N-terminated rock-salt TiN(111) / C54 TiSi2(001) junction, bottom → top, 7:3 surface cells, max. strain 2.3%, θ = 18° between close-packed rows of successive crystals, axes a < b < c by DFT (r2SCAN) (remark: this method missed its lab check; an idealized interface; it has moments that may be an artifact; a lower structure may exist) -> work of adhesion (W<sub>adh</sub>) between the lower TiN slab and the upper TiSi<sub>2</sub> slab 2.70 J/m2
the hcp Ru(0001) / Pnma Ru2Si(010) junction, listed from the bottom up, matched at 12:2 surface cells, strained by up to 2.6%, each crystal's close-packed rows turned from the last one's by 5° by DFT (r2SCAN) (remark: this method missed its lab check; an idealized interface) -> W<sub>ad</sub> of the Ru/Ru<sub>2</sub>Si interface with Ru below 4.50 J/m2
fcc Cu(001) / bcc Mo(001) junction, bottom-up sequence, lattice matching 8:5 (surface cells), largest strain 0.8%, in-plane rotation of close-packed rows 18° per successive crystal by DFT (PBEsol) (remark: the same calculation in r2SCAN missed its lab check; an idealized interface) -> work of adhesion between the lower Cu and the upper Mo 3.61 J/m2
hcp Ru(0001) / Nb-terminated A15 Nb3Al(001) junction, bottom-up sequence, lattice matching 17:4 (surface cells), largest strain 1.6%, in-plane rotation of close-packed rows 7° per successive crystal by DFT (r2SCAN) (remark: this method missed its lab check; an idealized interface; it has moments that may be an artifact) -> W<sub>ad</sub> of the Ru/Nb<sub>3</sub>Al interface with Ru below 5.34 J/m2
interface between N-terminated rocksalt TaN(111) and fcc Al(111), bottom-up sequence, lattice matching 13:16 (surface cells), largest strain 0.4%, in-plane rotation of close-packed rows 14° per successive crystal by DFT (PBEsol) (remark: the same calculation in r2SCAN missed its lab check; an idealized interface) -> work of adhesion W<sub>ad</sub> of the TaN (lower)/Al (upper) interface 1.70 J/m2
hcp–bcc heterophase boundary joining Ru(0001) to Mo(110), layer sequence from the bottom, lattice-matched with 15:14 surface cells, maximum strain of 1.4%, close-packed rows rotated 11° from the crystal below, about 25% of atoms randomly exchanged between the two boundary planes, most stable of 3 small samples by DFT (r2SCAN) (remark: this method missed its lab check; the mixing is imposed, and needn't be stable) -> work of adhesion between Ru (bottom) and Mo (top), including the demixing energy 4.96 J/m2
bcc Mo(110) / Pmmn Cu3Al(100) junction, bottom-up sequence, lattice matching 10:3 (surface cells), largest strain 1.1%, in-plane rotation of close-packed rows 5° per successive crystal by DFT (PBEsol) (remark: the same calculation in r2SCAN missed its lab check; an idealized interface) -> W<sub>ad</sub> of the Mo/Cu<sub>3</sub>Al interface with Mo below 3.88 J/m2
the CsCl-type IrAl(110) / 7 atomic planes of Ta-terminated rock-salt TaN(111) / CsCl-type IrAl(110) junction, listed from the bottom up, matched at 8:12:8 surface cells, strained by up to 3.2%, each crystal's close-packed rows turned from the last one's by 7° then 7° by RPBE (remark: the same calculation in r2SCAN missed its lab check; an idealized interface; a layer is distorted or partly rebuilt) -> interfacial work of adhesion, TaN to upper IrAl 3.84 J/m2
fcc Cu(111) / D513 Pd2Al3(11-20) junction, bottom-up sequence, lattice matching 20:3 (surface cells), largest strain 1.1%, in-plane rotation of close-packed rows 13° per successive crystal by DFT (r2SCAN) (remark: this method missed its lab check; an idealized interface) -> W<sub>ad</sub> of the Cu/Pd<sub>2</sub>Al<sub>3</sub> interface with Cu below 2.47 J/m2
rock-salt TaC(001) / hcp Ru(0001) junction, bottom-up sequence, lattice matching 3:5 (surface cells), largest strain 2.5%, in-plane rotation of close-packed rows 14° per successive crystal by DFT (PBEsol) (remark: the same calculation in r2SCAN missed its lab check; an idealized interface) -> work of adhesion W<sub>ad</sub> of the TaC (lower)/Ru (upper) interface 3.48 J/m2
coincidence interface of W(001) with TiN(001), coincidence-site match of 8:9 surface cells, θ = 45°, TiN strain -0.2%, -0.2% by RPBE (remark: the same calculation in r2SCAN missed its lab check; an idealized interface; a lower structure may exist) -> work of adhesion 1.86 J/m2, work of separation W<sub>sep</sub> without interfacial atom transfer 1.91 J/m2
Rh/HfN/Rh via interface, fcc Rh(111) on both sides, with 4 atomic planes of rock-salt HfN(001), films in order from the bottom, supercell of 5/3/5 surface cells, strained ≤ 1.9% to match, close-packed rows of each film at 14° then 14° to those of the film below, lower and upper leads as twin variants by DFT (PBEsol) (remark: the same calculation in r2SCAN missed its lab check; an idealized interface) -> adhesion energy between the HfN and the upper Rh 2.88 J/m2
Cu/TiN/Cu via interface, fcc Cu(111) on both sides, with 6 atomic planes of rock-salt TiN(001), written from the bottom layer up, lattice-matched with 5:3:5 surface cells, strains up to 2.3%, close-packed rows misoriented by 14° at the lower interface and 14° at the upper, upper lead in the same crystal orientation as the lower by RPBE (remark: the same calculation in r2SCAN missed its lab check; an idealized interface) -> adhesion energy between the TiN and the upper Cu 0.71 J/m2
hcp Ru(0001) (bottom) / HfSi(010) in the FeB structure (top), bottom-up sequence, lattice matching 12:2 (surface cells), largest strain 1.7%, in-plane rotation of close-packed rows 1° per successive crystal by RPBE (remark: the same calculation in r2SCAN missed its lab check; an idealized interface) -> W<sub>ad</sub> of the Ru/HfSi interface with Ru below 3.21 J/m2
fcc Cu(111) / 4 atomic planes of CsCl-type RuAl(110) / fcc Cu(111) junction, lowest layer first, 2D unit cells matched 18:8:18, largest strain 1.6%, close-packed atomic rows parallel, two aligned leads by RPBE (remark: the same calculation in r2SCAN missed its lab check; an idealized interface) -> adhesion energy between the RuAl and the upper Cu 2.44 J/m2
bcc Mo(110) / one sheet of graphene / fcc Cu(111) junction, listed from the bottom up, matched at 7:9:9 surface cells, strained by up to 2.4%, each crystal's close-packed rows turned from the last one's by 6° then 0°, taking the sheet's zigzag rows by r2SCAN+rVV10 (remark: the same calculation in r2SCAN missed its lab check; an idealized interface) -> work of adhesion (between the lower Mo and the graphene) 1.46 J/m², work of adhesion (between the graphene and the upper Cu) 0.69 J/m²